Compound  Symmetry  Method  Result
Pt5Zn3  Cmmm  DFT (r2SCAN)  G-modulus 71.2 GPa; Young's modulus 192 GPa; Poisson's ratio ν 0.35; theoretical density 16.8 g/cm³; bulk modulus 214 GPa; universal elastic anisotropy index 0.70
CoZn5  Cmmm  DFT (r2SCAN)  Bader partial charge averaged over Co sites -0.14 e; Bader partial charge averaged over Zn sites 0.03 e